Relaxed structures from a DFT study of Al(N(CH3)2)2(acac) adsorbed on Al/Ru-terminated RuAl(110)

They can include metastable forms and reference structures, such as a clean host or a free molecule. Learned potentials proposed many of the starting structures, and made any amorphous part.

A slab (Al57C9H19N2O2Ru56), relaxed in rev-vdW-DF2 with the first 56 atoms held:
145
Lattice="14.6617 0 0 -4.8872 12.0953 0 0 0 25" pbc="T T F"
Al 3.665 0 6
Al 10.996 0 6
Ru 1.222 0.864 6
Ru 8.553 0.864 6
Al 6.109 1.728 6
Al 13.44 1.728 6
Ru 3.665 2.592 6
Ru 10.996 2.592 6
Al 1.222 3.456 6
Al 8.553 3.456 6
Ru -1.222 4.32 6
Ru 6.109 4.32 6
Al 3.665 5.184 6
Al 10.996 5.184 6
Ru 1.222 6.048 6
Ru 8.553 6.048 6
Al -1.222 6.912 6
Al 6.109 6.912 6
Ru 3.665 7.776 6
Ru 10.996 7.776 6
Al 1.222 8.639 6
Al 8.553 8.639 6
Ru -1.222 9.503 6
Ru 6.109 9.503 6
Al -3.665 10.367 6
Al 3.665 10.367 6
Ru 1.222 11.231 6
Ru 8.553 11.231 6
Al 0 0 8.116
Al 7.331 0 8.116
Ru 4.887 0.864 8.116
Ru 12.218 0.864 8.116
Al 2.444 1.728 8.116
Al 9.774 1.728 8.116
Ru 0 2.592 8.116
Ru 7.331 2.592 8.116
Al 4.887 3.456 8.116
Al 12.218 3.456 8.116
Ru 2.444 4.32 8.116
Ru 9.774 4.32 8.116
Al 0 5.184 8.116
Al 7.331 5.184 8.116
Ru -2.444 6.048 8.116
Ru 4.887 6.048 8.116
Al 2.444 6.912 8.116
Al 9.774 6.912 8.116
Ru 0 7.776 8.116
Ru 7.331 7.776 8.116
Al -2.444 8.639 8.116
Al 4.887 8.639 8.116
Ru 2.444 9.503 8.116
Ru 9.774 9.503 8.116
Al 0 10.367 8.116
Al 7.331 10.367 8.116
Ru -2.444 11.231 8.116
Ru 4.887 11.231 8.116
Al 3.668 0.008 10.208
Al 11.002 0.006 10.21
Ru 1.209 0.85 10.195
Ru 8.555 0.873 10.2
Al 13.437 1.728 10.205
Ru 3.67 2.589 10.201
Ru 10.996 2.6 10.204
Al 1.219 3.456 10.202
Ru -1.224 4.322 10.213
Ru 6.128 4.304 10.212
Al 3.671 5.183 10.192
Al 10.999 5.182 10.214
Ru 8.56 6.036 10.211
Ru 1.216 6.051 10.232
Al -1.213 6.915 10.208
Al 6.121 6.908 10.2
Ru 3.673 7.787 10.201
Ru 10.99 7.765 10.199
Al 8.553 8.631 10.201
Ru 6.12 9.509 10.206
Al -3.676 10.349 10.198
Al 3.677 10.369 10.194
Ru 1.203 11.218 10.219
Ru 8.551 11.227 10.209
Al 6.11 1.721 10.29
Al 8.538 3.436 10.258
Al 1.231 8.633 10.272
Ru -1.212 9.507 10.274
Al 2.421 12.084 12.196
Al 14.614 0.01 12.343
Ru 12.215 0.89 12.305
Al 9.776 1.732 12.304
Al 2.355 1.788 12.272
Ru -0.029 2.613 12.302
Al 4.923 3.451 12.275
Al 12.206 3.48 12.345
Ru 2.456 4.343 12.289
Ru 9.786 4.322 12.313
Al 0.001 5.194 12.343
Al 7.348 5.162 12.338
Ru 4.908 6.034 12.283
Ru -2.434 6.074 12.292
Al 2.496 6.905 12.289
Al 9.788 6.898 12.349
Ru 7.355 7.761 12.301
Al -2.483 8.641 12.311
Al 4.94 8.614 12.292
Ru 9.755 9.488 12.3
Al 7.33 10.377 12.341
Ru 4.903 11.242 12.293
Ru -2.516 11.283 12.263
Ru 0.099 7.768 12.441
Ru 2.545 9.518 12.421
Al 0.015 10.437 12.366
Ru 4.718 0.871 12.455
Ru 7.357 2.547 12.568
O -0.362 9.355 13.902
C 0.603 8.538 14.425
Al 6.229 0.978 14.465
C 1.998 9.018 14.483
C 2.542 10.348 14.619
H 4.572 11.191 14.58
N 4.369 1.076 14.756
H 4.107 3.201 14.79
N 7.36 2.443 14.868
H 2.664 8.238 14.868
H -2.229 11.907 14.903
H 2.618 2.266 15.012
O 1.777 11.428 14.957
H 9.072 1.188 15.057
H 5.925 4.008 15.089
H 4.487 9.497 15.137
C 3.701 2.288 15.247
C 3.958 10.458 15.158
H -0.662 11.097 15.21
H 9.391 2.926 15.277
H -0.863 7.224 15.317
H 7.605 4.482 15.399
C -1.22 12.023 15.356
C 8.664 2.117 15.475
C 6.87 3.667 15.526
C 0.118 7.658 15.552
H 0.83 6.844 15.745
H 3.925 10.834 16.197
H 3.804 2.365 16.347
H 3.531 0.092 16.443
H 0.028 8.264 16.473
H 8.563 1.997 16.572
H 6.729 3.497 16.612

A slab (Al57C9H19N2O2Ru56), relaxed in rev-vdW-DF2 with the first 56 atoms held:
145
Lattice="14.6617 0 0 -4.8872 12.0953 0 0 0 25" pbc="T T F"
Al 3.665 0 6
Al 10.996 0 6
Ru 1.222 0.864 6
Ru 8.553 0.864 6
Al 6.109 1.728 6
Al 13.44 1.728 6
Ru 3.665 2.592 6
Ru 10.996 2.592 6
Al 1.222 3.456 6
Al 8.553 3.456 6
Ru -1.222 4.32 6
Ru 6.109 4.32 6
Al 3.665 5.184 6
Al 10.996 5.184 6
Ru 1.222 6.048 6
Ru 8.553 6.048 6
Al -1.222 6.912 6
Al 6.109 6.912 6
Ru 3.665 7.776 6
Ru 10.996 7.776 6
Al 1.222 8.639 6
Al 8.553 8.639 6
Ru -1.222 9.503 6
Ru 6.109 9.503 6
Al -3.665 10.367 6
Al 3.665 10.367 6
Ru 1.222 11.231 6
Ru 8.553 11.231 6
Al 0 0 8.116
Al 7.331 0 8.116
Ru 4.887 0.864 8.116
Ru 12.218 0.864 8.116
Al 2.444 1.728 8.116
Al 9.774 1.728 8.116
Ru 0 2.592 8.116
Ru 7.331 2.592 8.116
Al 4.887 3.456 8.116
Al 12.218 3.456 8.116
Ru 2.444 4.32 8.116
Ru 9.774 4.32 8.116
Al 0 5.184 8.116
Al 7.331 5.184 8.116
Ru -2.444 6.048 8.116
Ru 4.887 6.048 8.116
Al 2.444 6.912 8.116
Al 9.774 6.912 8.116
Ru 0 7.776 8.116
Ru 7.331 7.776 8.116
Al -2.444 8.639 8.116
Al 4.887 8.639 8.116
Ru 2.444 9.503 8.116
Ru 9.774 9.503 8.116
Al 0 10.367 8.116
Al 7.331 10.367 8.116
Ru -2.444 11.231 8.116
Ru 4.887 11.231 8.116
Al 3.676 0.018 10.232
Al 11.003 0.001 10.202
Ru 1.225 0.854 10.198
Ru 8.549 0.874 10.194
Al 13.451 1.73 10.198
Ru 3.673 2.602 10.247
Ru 11.013 2.596 10.188
Al 1.206 3.435 10.192
Al 8.572 3.466 10.208
Ru -1.227 4.326 10.202
Al 3.682 5.197 10.224
Al 10.989 5.186 10.21
Ru 1.213 6.031 10.197
Ru 8.539 6.046 10.246
Al -1.221 6.918 10.201
Al 6.092 6.897 10.223
Ru 3.66 7.778 10.195
Ru 10.998 7.771 10.211
Al 1.209 8.634 10.201
Al 8.567 8.642 10.2
Ru -1.233 9.505 10.201
Ru 6.123 9.503 10.198
Al -3.669 10.363 10.218
Al 3.668 10.374 10.198
Ru 1.209 11.237 10.214
Ru 8.557 11.235 10.206
Al 6.086 1.718 10.259
Ru 6.122 4.31 10.325
Ru 12.271 0.87 12.293
Al 2.427 1.722 12.292
Al 9.868 1.692 12.266
Ru -0.009 2.582 12.309
Al 12.228 3.47 12.322
Ru 9.802 4.309 12.302
Ru 2.332 4.356 12.257
Al -0.069 5.189 12.343
Ru -2.456 6.077 12.295
Al 2.382 6.937 12.283
Ru -0.029 7.776 12.305
Ru 7.338 7.81 12.269
Al 4.886 8.693 12.28
Ru 2.448 9.489 12.282
Ru 9.767 9.493 12.314
Al 0.011 10.334 12.307
Al 7.341 10.395 12.34
Ru -2.431 11.225 12.29
Ru 4.901 11.24 12.293
Al 2.464 12.031 12.287
Al -4.856 12.075 12.343
Ru 7.478 2.495 12.401
Al 4.767 3.527 12.363
Ru 4.804 6.161 12.43
Al 9.764 6.907 12.353
Al -2.456 8.655 12.35
Al 7.287 5.214 12.469
Ru 4.909 0.847 12.563
H 4.284 0.16 14.173
C 5.512 2.065 14.295
O 4.793 3.317 14.293
C 7.77 3.386 14.341
H 9.838 4.116 14.447
O 7.166 4.703 14.367
C 6.96 2.203 14.487
N 4.705 6.283 14.662
C 4.784 0.938 14.937
H 2.773 5.408 14.908
H 6.472 7.467 14.867
H 7.446 1.352 14.975
C 9.117 3.454 15.008
H 2.797 7.191 14.997
H 4.943 8.376 15.033
H 9.58 2.464 15.108
Al 5.565 4.69 15.194
C 3.353 6.273 15.271
C 5.444 7.419 15.268
H 3.9 1.283 15.49
H 5.428 0.3 15.556
H 9.026 3.921 16.005
H 3.422 6.231 16.376
H 5.482 7.319 16.372
H 3.859 3.256 17.004
N 5.669 4.341 16.951
H 7.467 5.407 17.244
C 4.664 3.591 17.677
C 6.725 4.829 17.815
H 5.092 2.688 18.162
H 7.264 3.998 18.318
H 4.193 4.194 18.481
H 6.335 5.489 18.618

A slab (Al57C9H19N2O2Ru56), relaxed in rev-vdW-DF2 with the first 56 atoms held:
145
Lattice="14.6617 0 0 -4.8872 12.0953 0 0 0 25" pbc="T T F"
Al 3.665 0 6
Al 10.996 0 6
Ru 1.222 0.864 6
Ru 8.553 0.864 6
Al 6.109 1.728 6
Al 13.44 1.728 6
Ru 3.665 2.592 6
Ru 10.996 2.592 6
Al 1.222 3.456 6
Al 8.553 3.456 6
Ru -1.222 4.32 6
Ru 6.109 4.32 6
Al 3.665 5.184 6
Al 10.996 5.184 6
Ru 1.222 6.048 6
Ru 8.553 6.048 6
Al -1.222 6.912 6
Al 6.109 6.912 6
Ru 3.665 7.776 6
Ru 10.996 7.776 6
Al 1.222 8.639 6
Al 8.553 8.639 6
Ru -1.222 9.503 6
Ru 6.109 9.503 6
Al -3.665 10.367 6
Al 3.665 10.367 6
Ru 1.222 11.231 6
Ru 8.553 11.231 6
Al 0 0 8.116
Al 7.331 0 8.116
Ru 4.887 0.864 8.116
Ru 12.218 0.864 8.116
Al 2.444 1.728 8.116
Al 9.774 1.728 8.116
Ru 0 2.592 8.116
Ru 7.331 2.592 8.116
Al 4.887 3.456 8.116
Al 12.218 3.456 8.116
Ru 2.444 4.32 8.116
Ru 9.774 4.32 8.116
Al 0 5.184 8.116
Al 7.331 5.184 8.116
Ru -2.444 6.048 8.116
Ru 4.887 6.048 8.116
Al 2.444 6.912 8.116
Al 9.774 6.912 8.116
Ru 0 7.776 8.116
Ru 7.331 7.776 8.116
Al -2.444 8.639 8.116
Al 4.887 8.639 8.116
Ru 2.444 9.503 8.116
Ru 9.774 9.503 8.116
Al 0 10.367 8.116
Al 7.331 10.367 8.116
Ru -2.444 11.231 8.116
Ru 4.887 11.231 8.116
Al 3.657 0.002 10.196
Al 11.017 0.001 10.227
Ru 8.55 0.844 10.196
Ru 1.212 0.876 10.243
Al 6.108 1.726 10.21
Al 13.423 1.713 10.224
Ru 3.669 2.592 10.204
Ru 10.993 2.587 10.193
Al 8.538 3.438 10.201
Al 1.242 3.47 10.189
Ru -1.205 4.32 10.2
Ru 6.098 4.317 10.209
Al 3.663 5.181 10.204
Al 11 5.182 10.198
Ru 8.543 6.028 10.188
Ru 1.23 6.058 10.206
Al -1.217 6.91 10.206
Al 6.106 6.913 10.216
Ru 3.668 7.771 10.212
Ru 10.997 7.788 10.199
Al 1.233 8.649 10.202
Al 8.529 8.616 10.197
Ru -1.212 9.506 10.21
Al -3.63 10.399 10.242
Al 3.658 10.352 10.197
Ru 1.221 11.234 10.206
Ru 6.114 9.512 10.252
Ru 8.568 11.21 10.345
Al 7.295 0.01 12.336
Ru 4.844 0.846 12.288
Al 9.713 1.722 12.278
Al 2.44 1.753 12.314
Ru 7.301 2.59 12.312
Ru -0.015 2.727 12.256
Al 4.87 3.435 12.349
Al 12.184 3.506 12.28
Ru 2.437 4.334 12.308
Ru 9.75 4.287 12.282
Al 7.316 5.168 12.328
Al 0.011 5.272 12.344
Ru 4.867 6.022 12.299
Ru -2.44 6.054 12.293
Al 9.786 6.824 12.26
Al 2.453 6.923 12.345
Ru 7.335 7.74 12.3
Ru 0.028 7.814 12.3
Al -2.385 8.61 12.296
Ru 2.447 9.508 12.313
Al 0.003 10.381 12.335
Ru 4.851 11.208 12.274
Al -0.011 0.154 12.385
Ru 12.141 0.963 12.426
Al 4.892 8.612 12.355
Ru 9.821 9.359 12.361
Al 7.321 10.4 12.496
Ru -2.482 11.219 12.464
O 0.204 0.088 14.287
C 9.003 9.386 14.345
C -3.648 11.13 14.316
C 10.388 9.787 14.425
O 7.935 10.364 14.379
H 7.654 7.673 14.498
N 12.059 1.094 14.645
H 5.509 11.859 14.847
H 13.474 2.671 14.907
H -3.619 9.041 14.889
H 9.993 1.495 15.03
H 11.765 3.188 14.971
C 8.533 8.131 15.031
H 9.324 7.371 15.089
Al 8.443 11.892 15.195
H 2.678 0.349 15.287
C 10.755 0.726 15.254
C 12.468 2.381 15.255
H -1.805 10.711 15.386
C -2.63 11.438 15.406
H 8.172 8.361 16.049
H 10.845 0.648 16.356
H 12.47 2.307 16.361
H -3.123 11.369 16.394
N 8.66 11.721 16.971
H 0.306 1.183 17.127
H 7.204 10.205 17.177
C 14.371 0.516 17.767
C 7.86 10.836 17.796
H 13.763 1.154 18.443
H 8.493 10.162 18.41
H -4.47 12.05 18.411
H 7.212 11.397 18.502

A slab (Al57C9H19N2O2Ru56), relaxed in rev-vdW-DF2 with the first 56 atoms held:
145
Lattice="14.6617 0 0 -4.8872 12.0953 0 0 0 25" pbc="T T F"
Al 3.665 0 6
Al 10.996 0 6
Ru 1.222 0.864 6
Ru 8.553 0.864 6
Al 6.109 1.728 6
Al 13.44 1.728 6
Ru 3.665 2.592 6
Ru 10.996 2.592 6
Al 1.222 3.456 6
Al 8.553 3.456 6
Ru -1.222 4.32 6
Ru 6.109 4.32 6
Al 3.665 5.184 6
Al 10.996 5.184 6
Ru 1.222 6.048 6
Ru 8.553 6.048 6
Al -1.222 6.912 6
Al 6.109 6.912 6
Ru 3.665 7.776 6
Ru 10.996 7.776 6
Al 1.222 8.639 6
Al 8.553 8.639 6
Ru -1.222 9.503 6
Ru 6.109 9.503 6
Al -3.665 10.367 6
Al 3.665 10.367 6
Ru 1.222 11.231 6
Ru 8.553 11.231 6
Al 0 0 8.116
Al 7.331 0 8.116
Ru 4.887 0.864 8.116
Ru 12.218 0.864 8.116
Al 2.444 1.728 8.116
Al 9.774 1.728 8.116
Ru 0 2.592 8.116
Ru 7.331 2.592 8.116
Al 4.887 3.456 8.116
Al 12.218 3.456 8.116
Ru 2.444 4.32 8.116
Ru 9.774 4.32 8.116
Al 0 5.184 8.116
Al 7.331 5.184 8.116
Ru -2.444 6.048 8.116
Ru 4.887 6.048 8.116
Al 2.444 6.912 8.116
Al 9.774 6.912 8.116
Ru 0 7.776 8.116
Ru 7.331 7.776 8.116
Al -2.444 8.639 8.116
Al 4.887 8.639 8.116
Ru 2.444 9.503 8.116
Ru 9.774 9.503 8.116
Al 0 10.367 8.116
Al 7.331 10.367 8.116
Ru -2.444 11.231 8.116
Ru 4.887 11.231 8.116
Al 3.662 -0.001 10.199
Al 10.995 0.001 10.212
Ru 1.209 0.869 10.216
Ru 8.549 0.864 10.21
Al 6.109 1.733 10.205
Al 13.427 1.719 10.2
Ru 3.664 2.603 10.208
Ru 10.976 2.588 10.193
Al 1.246 3.459 10.244
Al 8.536 3.451 10.201
Ru -1.21 4.318 10.234
Ru 6.104 4.334 10.207
Al 3.655 5.183 10.228
Al 11.005 5.195 10.212
Ru 1.208 6.036 10.233
Ru 8.555 6.04 10.207
Al 6.119 6.92 10.208
Ru 3.684 7.787 10.193
Ru 10.99 7.768 10.212
Al 1.217 8.633 10.21
Al 8.55 8.63 10.202
Ru -1.203 9.493 10.226
Ru 6.116 9.508 10.208
Al -3.655 10.368 10.201
Al 3.674 10.375 10.207
Ru 1.227 11.229 10.21
Ru 8.552 11.222 10.207
Al -1.224 6.914 10.315
Al 2.469 6.923 12.234
Ru 4.892 0.862 12.293
Ru 12.212 0.875 12.304
Al 2.472 1.744 12.308
Al 9.775 1.722 12.343
Ru 0.02 2.501 12.286
Ru 7.333 2.583 12.312
Al 4.912 3.455 12.3
Al 12.186 3.458 12.261
Ru 9.748 4.3 12.276
Al -0.002 5.107 12.317
Al 7.33 5.185 12.335
Ru 4.908 6.077 12.291
Al 9.761 6.89 12.329
Ru 7.343 7.79 12.311
Al -2.455 8.663 12.271
Al 4.9 8.658 12.341
Ru 2.458 9.5 12.279
Ru 9.768 9.486 12.291
Al 0.009 10.379 12.314
Al 7.325 10.375 12.345
Ru 4.89 11.238 12.31
Ru -2.448 11.255 12.301
Al 9.757 12.047 12.339
Al 2.449 12.089 12.346
Ru 2.496 4.346 12.462
Ru 12.187 6.055 12.491
Ru 0.007 7.816 12.527
O -0.408 4.66 14.202
C -1.756 5.194 14.371
C -1.854 6.622 14.516
C -0.74 7.603 14.512
O 0.581 7.14 14.588
N 2.472 4.565 14.688
H 3.738 6.288 14.814
H 12.115 3.256 14.968
H 3.315 2.64 15.092
H 1.532 2.678 15.056
H 4.571 4.73 15.075
H -2.736 6.968 15.068
H -1.898 9.344 15.101
Al 0.864 5.455 15.217
C 12.092 4.31 15.29
H 11.043 4.639 15.303
C 3.637 5.287 15.265
H -0.13 9.537 15.26
C 2.428 3.237 15.366
C -0.963 8.83 15.372
H 12.498 4.361 16.314
H 3.522 5.398 16.362
H -1.03 8.524 16.432
H 2.422 3.362 16.465
N 0.57 5.482 16.992
H -0.064 3.469 17.151
H 1.194 7.489 17.212
C 0.18 4.334 17.787
C 0.883 6.63 17.824
H -0.715 4.553 18.406
H 0.009 6.947 18.43
H 0.981 4.017 18.488
H 1.704 6.411 18.539
